Computed values

DFT (r2SCAN) predicts that an O atom (bonded to 2 In and 3 Zn; 3.42 Å from the defect) at an O vacancy (charge 0; the missing O was bonded to 1 In, 1 Ga and 1 Zn; nearest metals Ga at 1.5 Å, Zn at 1.7 Å, In at 2.1 Å, Ga at 2.8 Å and Ga at 3.3 Å) in low-density amorphous InGaZnO₄ (5.53 g/cm³) (remark: not checked against measurements; a learned potential made the glass; with the core hole its sign may differ) has an initial-state O 1s core-level shift (CLS) from the mean O binding energy in the defect-free film of 0.17 eV and an O 1s binding energy shift without final-state effects, relative to the same atom in the absence of the defect of -0.04 eV.